Simulation summary

r2SCAN on HSE06 geometries gives N on O's site in monoclinic ZrO2 (space group P21/c) (charge +2, spin 1/2, on the O site with 3 Zr at a mean 2.09 Å, about C1 symmetry, nucleus: O with 3 Zr at 2.06 to 2.13 Å, 2.72 Å from the atom with the most spin) (remark: in a test radical the isotropic part was over 25% off the all-electron value) a ¹⁷O isotropic hyperfine coupling constant of -10.0 MHz and a ¹⁷O anisotropic hfi parameter (A∥ − a)/2 of -5.10 MHz.
PBE0-D3(BJ)//ωB97X-D3(BJ) predicts that gaseous AlCl3(thf) (name: trichloro(tetrahydrofuran)aluminium) (remark: not checked against measurements; the ion is at best metastable) has a VDE of the anion (dissociated into weakly bound fragments) of 2.92 eV.
optB88-vdW//rev-vdW-DF2 gives the elementary step N2H4* + F* → NH2NH* + HF* on Mo(321) (remark: not checked against measurements) a reaction energy with each species adsorbed separately of 1.05 eV.
r2SCAN gives Mg at the Σ11 (113)[1-10] symmetric tilt grain boundary of fcc Cu (most favorable segregation site, 1 solute per 0.85 nm²) a smallest Mg-Cu spacing around the Mg solute of 2.59 Å, a net atomic charge of the Mg solute (Bader) of 1.59 e and a Voronoi volume of the Mg solute of 13.0 Å3.
HSE06 (partly with r2SCAN force constants) + T-matrix and Boltzmann transport predicts that a F-on-O substitution (F_O) in baddeleyite-type hafnium(IV) oxide (threefold-coordinated O site, -1 charge state, free-carrier scattering neglected, defect concentration 1×10²⁰ cm⁻³) (remark: the same calculation in r2SCAN missed its lab check on dopants that give free carriers; the defect's scattering is probably a little low; the change in the bonds probably reaches beyond the atoms calculated; the host's anharmonic force constants fit less well than usual) has an average phonon-defect scattering rate at 1.5 THz of 1.8 ns⁻¹, an average phonon-defect scattering rate at 2 THz of 6.3 ns⁻¹, an average phonon-defect scattering rate at 3 THz of 45 ns⁻¹, an average phonon-defect scattering rate at 4 THz of 68 ns⁻¹, an average phonon-defect scattering rate at 6 THz of 72 ns⁻¹ and an average phonon-defect scattering rate at 8 THz of 90 ns⁻¹.
RPBE//rev-vdW-DF2 gives cleavage of hydrogen from surface-bound CH3CCH, with CH2CCH and H both staying adsorbed, on RuAl(100) terminated by aluminum (remark: not checked against measurements; the program warned about an electronic state) a reaction energy with each species adsorbed separately of 0.38 eV.
transition-state theory on optB88-vdW//r2SCAN+rVV10 predicts that the reaction O-H* + MoCl5 → O-MoCl4* + HCl at a full inhibitor layer of ethanol (bound by EtOH + OH* → C2H5O* + H2O; 3.4 per nm²), less one molecule per cell, on a-SiO2 with an OH site density of 4.1 sites/nm² (cell footprint 1.45 nm², gas pressure set to 10 Pa) (remark: not checked against measurements; from a constrained structure, not a true saddle; one patch of a glass that a learned potential made; the slab has a lower form; with estimated vibrations) has a base-10 logarithm of the per-site net rate in s⁻¹ at 250 °C, assuming no competing reactions of 3.5, a base-10 logarithm of the per-site net rate in s⁻¹ at 400 °C, assuming no competing reactions of 2.7 and a base-10 logarithm of the per-site net rate in s⁻¹ at 550 °C, assuming no competing reactions of 2.1.
ωB97M-V//ωB97X-D3(BJ) predicts that the gas-phase dissociative ionization e⁻ + Mo(CO)3(PMe3) → Mo(CO)3⁺ + PMe3 + 2 e⁻ (remark: not checked against measurements; far from the other functionals) has a thermochemical threshold at 0 K of 9.42 eV.